| Formula | Space group | Case | experimental value | Functional | Remark | Result |
|---|---|---|---|---|---|---|
| CdZnS2 | P3m1 | (11-20) surface, 4.0 Å film | - | HSE06@PBE | - | computed band gap 3.66 eV |
| tetragonal CaMgF4 | P4/mmm | - | - | GW (G0W0@PBEsol) | - | computed band gap 9.75 eV |
| monoclinic Hf3VSe8 | C2/m | - | - | PBE+D3(BJ) | doubtful | mean interlayer distance 6.027 Å |
| rhombohedral CdMnSe2(11-20) slab | R3m | film thickness 8.6 Å | - | PW91 | - | net spin moment 1.25 Bohr magnetons per atom |
| face-centered cubic Cu | - | neutral oxygen interstitial defect, 27-atom cell, μi = μi(pure element) | - | DFT-LDA | doubtful | formation energy E_f -0.10 eV |
| rutile TiO2(001) slab | P4_2/mnm | film thickness 5.8 Å | TiO2 (rutile, P42/mnm): electron affinity 3.9 eV (approximate) | GGA-PBEsol | - | E_vac − E_CBM 3.99 eV |
| rhombohedral Al5N2P2As | R3m | - | - | GGA-PBEsol | - | unit-cell edge length a 3.569 Å; c lattice constant 44.87 Å; density ρ 3.016 g/cm3; mean distance to the closest neighbouring atom 2.117 Å; minimum atomic pair distance r_min 1.884 Å |
| triclinic Hf2ZrTiO8 | P1 | - | - | GGA-PBEsol | - | density ρ 7.832 g/cm3; mean distance to the closest neighbouring atom 2.006 Å; unit-cell edge length a 5.031 Å; cell parameter along the b axis 5.095 Å; c lattice constant 5.234 Å; average bond length from Ti to its 7 closest atoms 2.076 Å |